First-principles data

r2SCAN run on Hg1 Pb2 S4 Zn1 [P3m1] finished: atomic volume = 28.0 Å3/atom